{"compound": "zircon-type ZrSiO₄", "system": "interstitial Al atom", "method": "r²SCAN with HSE06 band edges", "remark": "a lower state may be missing; an unsure finite-size correction; the host's gap may be too narrow; the carriers probably lie mostly on the host's atoms", "trap level Et − Ev (+3/+1) [eV]": 4.79, "trap depth Ec − Et (+3/+1) [eV]": 1.66}
{"compound": "Si (silicon)", "system": "vacancy–Bi complex (V_Si–Bi_Si), charge state +1, S = 1, approximately Cs symmetry", "method": "PBEsol on HSE06 geometries", "remark": "such values missed their lab check; the ground state is unsure; not a gapped ground state in this method; not corrected for spin contamination; values under 150 MHz may be the supercell's; D's sign means little", "axial ZFS DSS from the spin-spin interaction alone [MHz]": -246, "absolute value of the rhombic ZFS parameter E (spin-spin part) [MHz]": 71}
{"compound": "acetylacetone (enol) adsorbed on AlN(10-10), with one F on each top Al and one H on each top N", "system": "coverage 1.08 per nm², intact", "method": "rev-vdW-DF2//r²SCAN+rVV10", "remark": "not checked against measurements", "adsorption energy (negative if bound) [eV]": -0.69}
{"compound": "A-lanthanum oxide", "system": "vacancy–Si complex (V_O–Si_La), charge 0, spin 1/2, on the O site with 4 La at a mean 2.39 Å, about Cs symmetry, nucleus: La with 6 O at 2.38 to 2.76 Å, with the most spin, mean of 2 alike", "method": "HSE06", "remark": "hardly checked against measurements for such a metal; this charge is never the stable one; the orbital term is left out, and may be large; the isotropic part lacks core polarization", "isotropic hyperfine constant a_iso of ¹³⁹La [MHz]": 120, "b(¹³⁹La) (A∥ = a_iso + 2b) [MHz]": 17.2}